Simulation summary

According to r2SCAN, interstitial oxygen in amorphous InGaZnO4 (at a site where it rests at charge 0 as a peroxide ion, with O bonded to Zn at 1.97 Å, Zn at 2.02 Å, In at 2.52 Å, and O bonded to Ga at 1.92 Å, In at 2.23 Å) (remark: a learned potential made the glass; not checked against measurements, and a related check on crystals missed; a single hole may be bound too weakly; one site in one model; a lower form of another sort isn't counted) has a charge-state transition level (0/-) under the CBM of 0.40 eV, a charge-state transition level (-/2-) under the CBM of 0.96 eV, an acceptor ionization energy (0/-) of 0.99 eV and a charge-state transition level (-/2-) referenced to the VBM of 0.43 eV.